| crystal | system | theory | remark | ¹⁷O quadrupole coupling constant (C_Q) [MHz] |
|---|---|---|---|---|
| amorphous InGaZnO4 of low density (5.53 g/cm³) | O atom (bonded to 1 In, 1 Ga and 2 Zn; 2.99 Å from the defect) at interstitial H (charge -1; as a hydroxyl; nearest metals Zn at 2.5 Å, Zn at 2.5 Å, Zn at 2.7 Å, Zn at 3.2 Å and Zn at 3.6 Å) | HSE06 on r2SCAN geometries | such values missed their lab check; a learned potential made the glass; it may ionize in a larger cell; metals trap two of the electrons, and in HSE06 such forms are almost never as stable as charge +1; includes a lasting rearrangement of the glass | -2.67 |